Computed values

WC run on SrPb3O4 (No. 221) (remark: doubtful: it includes the strain energy of another functional's geometry) finished: mixing energy relative to SrO and PbO in the Fm-3m structure = -31.96 meV per atom